Simulation summary

Task: estimate the r²SCAN result for BaCu4As2 (R-3m, #166).
Answer: formation energy -0.40 eV/atom

Q: What does r²SCAN give for Eu3(BO3)2 (C2/c, #15)?
A: The formation energy is -3.04 eV/atom.

Task: estimate the r²SCAN result for Nd5Ir2Bi (I4/mcm, #140).
Answer: formation energy -0.78 eV/atom

Q: What does r²SCAN give for RbTa3O8 (P21/m, #11) (nonmagnetic calculation)?
A: The formation energy is -2.91 eV/atom.